DFT results

When a neutral Hf-site vacancy in HfNbCN (P-6m2, No. 187) (supercell of 32 atoms) is calculated with DFT (PBEsol), the avg. 1NN radial relaxation around the defect (+ outward, − inward) is 0.053 Å and the displacement d_max of the most displaced host atom is 0.069 Å. We ran DFT (PBE) on a neutral Si-on-W antisite in WNbSi4 (C2/m) (36-atom cell) and found that its avg. 1NN radial relaxation around the defect (+ outward, − inward) is 0.072 Å and its displacement d_max of the most displaced host atom is 0.096 Å. We ran DFT (PBE) on a neutral Nb antisite on the Li site in NaLiNb2O6 (sodium lithium niobium oxide) (R3, No. 146) (supercell of 40 atoms) and found that its avg. 1NN radial relaxation around the defect (+ outward, − inward) is -0.105 Å and its displacement d_max of the most displaced host atom is 0.255 Å. We ran DFT (PBE) on a neutral N-site vacancy (next to 3 Mo and 3 Nb) in TiNb2MoN4 (titanium niobium molybdenum nitride) (P-6m2, No. 187) (supercell of 32 atoms) and found that its avg. 1NN radial relaxation around the defect (+ outward, − inward) is 0.019 Å and its displacement d_max of the most displaced host atom is 0.059 Å. When a neutral Pb-on-Sn antisite in BaPbSn2O6 (Amm2) (30-atom cell) is calculated with DFT (PBE), the avg. 1NN radial relaxation around the defect (+ outward, − inward) is 0.073 Å and the displacement d_max of the most displaced host atom is 0.280 Å. When a neutral N vacancy (site 2 of 6) in In2GaN3 (P3m1) (36-atom cell) is calculated with DFT-LDA, the avg. 1NN radial relaxation around the defect (+ outward, − inward) is -0.106 Å and the displacement d_max of the most displaced host atom is 0.131 Å. When a neutral Pb antisite on the Te site (site 2 of 2) in Pb2SeTe (P-1, No. 2) (supercell of 24 atoms) is calculated with DFT (PBEsol), the avg. 1NN radial relaxation around the defect (+ outward, − inward) is -0.051 Å and the displacement d_max of the most displaced host atom is 0.071 Å. We ran r2SCAN meta-GGA on a neutral Sn antisite on the Ge site (site 2 of 4) in SnGe4 (tin germanide) (C2/m, No. 12) (supercell of 30 atoms) and found that its avg. 1NN radial relaxation around the defect (+ outward, − inward) is 0.132 Å and its displacement d_max of the most displaced host atom is 0.135 Å.